Computed values

We ran HSE06 (partly with r²SCAN force constants) + T-matrix and Boltzmann transport on a gadolinium-on-indium substitution (GdIn) in ZnInGaO4 [R3m] (ordered model, neutral, averaged over directions) (remark: the same calculation in r2SCAN missed its lab check; the real, disordered material conducts heat much less well) and found that its κ_lat(300 K) at a defect concentration of 1×10¹⁷ cm⁻³ is 24.6 W/mK, its lattice thermal conductivity at room temperature for a defect concentration of 1 × 10¹⁸ cm⁻³ is 24.6 W/mK, its kL (300 K, defect conc. 1e19 cm⁻³) is 24.3 W/mK, its lattice thermal conductivity (LTC) with 1 × 10^20 defects/cm^3 at room temperature is 22.3 W/mK and its κph (T = 300 K, n_def = 1 × 10²¹ cm⁻³) is 16.1 W/mK. When a copper interstitial defect (Cu_i) in AlSb (charge +1, no free-carrier scattering, 1e20 defects/cm³) is calculated with r²SCAN + T-matrix and Boltzmann transport (remark: this method missed its lab check on dopants that give free carriers; the defect's scattering is probably a little low), the lattice thermal conductivity at room temperature with defect scattering from force-constant changes only (defect mass neglected) is 37.4 W/mK. We ran HSE06 (partly with r²SCAN force constants) + T-matrix and Boltzmann transport on a palladium-on-magnesium substitution (PdMg) in MgO (charge +2, no free-carrier scattering) (remark: the same calculation in r2SCAN missed its lab check on dopants that give free carriers; the defect's scattering is probably a little low) and found that its κ_lat(300 K) at a defect concentration of 1×10¹⁷ cm⁻³ is 54.8 W/mK, its lattice thermal conductivity at room temperature for a defect concentration of 1 × 10¹⁸ cm⁻³ is 54.6 W/mK, its kL (300 K, defect conc. 1e19 cm⁻³) is 52.7 W/mK, its lattice thermal conductivity (LTC) with 1 × 10^20 defects/cm^3 at room temperature is 41.0 W/mK and its κph (T = 300 K, n_def = 1 × 10²¹ cm⁻³) is 18.9 W/mK. When a nickel interstitial defect (Ni_i) in zinc-blende SiC (charge +1, 1 unpaired electron, no free-carrier scattering) is calculated with PBEsol (partly with r²SCAN force constants) + T-matrix and Boltzmann transport (remark: the same calculation in r2SCAN missed its lab check on dopants that give free carriers; the defect's scattering is probably a little low; leaves out scattering by the defect's spin or reorientation; may not be converged in the phonon mesh; sensitive to a small gap between the defect's levels), the κ_lat(300 K) at a defect concentration of 1×10¹⁷ cm⁻³ is 480 W/mK, the lattice thermal conductivity at room temperature for a defect concentration of 1 × 10¹⁸ cm⁻³ is 459 W/mK, the kL (300 K, defect conc. 1e19 cm⁻³) is 364 W/mK and the lattice thermal conductivity (LTC) with 1 × 10^20 defects/cm^3 at room temperature is 190 W/mK. When a nickel interstitial defect (Ni_i) in β-Ga2O3 (charge +2, 2 unpaired electrons, no free-carrier scattering, 1e20 defects/cm³, axes b < c < a) is calculated with r²SCAN + T-matrix and Boltzmann transport (remark: this method missed its lab check on dopants that give free carriers; the defect's scattering is probably a little low; leaves out scattering by the defect's spin or reorientation), the κph (∥ a, 300 K) is 11.1 W/mK, the phonon thermal conductivity in the b direction at room temperature is 16.8 W/mK and the lattice thermal conductivity κL along c* at room temperature is 14.4 W/mK.